First-principles data

Ru(0001) on BaO-ended BaZrO3(001) (cubic perovskite structure) was studied in r²SCAN+rVV10 (remark: this method failed a lab check: a work of adhesion's change between two substrates), where its work of separation equals 0.820 J/m^2, its work of adhesion (limited to the metal's work of cohesion) equals 0.821 J/m^2 and its contact angle θ equals 138 deg.
Al$_{3}$InSb$_{4}$ [P-43m, No. 215] was studied in an estimate of the branch point (r²SCAN+rVV10), where its branch-point energy relative to the valence band maximum equals 0.31 eV.
Within r²SCAN+rVV10, orthorhombic Mo$_{2}$C is found to have an adhesion energy per unit area on MgO(001) at the r²SCAN+rVV10 level of 1.39 J/m^2, an interface energy γ$_{int}$ on MgO(001) from r²SCAN+rVV10 of 3.22 J/m^2 and an adhesion-to-cohesion ratio for contact with MgO(001) at the r²SCAN-rVV10 level of 0.21.
Fm-3m SrSe(100) on Pm-3m RbCaF3(100) was studied in r²SCAN+rVV10, where its work of separation equals 0.774 J/m^2, its shortest interfacial contact distance equals 2.61 Å and its interface dipole equals 1.31 eV.